Calculations on diffusion of the Ni vacancy along the coincidence interface of Si-terminated NiSi2(111) with N-terminated TiN(111) (coincidence-site match of 7:12 surface cells, θ = 10.9°, TiN strain -2.8%, -2.8%) with PBEsol (remark: the same calculation in r2SCAN missed its lab check; an idealized interface) yield a point-defect segregation energy from bulk NiSi₂ (negative if exothermic) of -1.68 eV.